DFT results

r2SCAN meta-GGA predicts that an O atom (bonded to 1 In, 1 Ga and 1 Zn at 1.84 to 2.11 Å) in amorphous InGaZnO$_{4}$ with a low mass density of 5.24 g cm⁻³ (quenched structure 4, no defects) (remark: such values missed their lab check; a learned potential made the glass) has a quadrupole coupling C_Q of ¹⁷O of 5.85 MHz and a field-gradient asymmetry η of 0.10.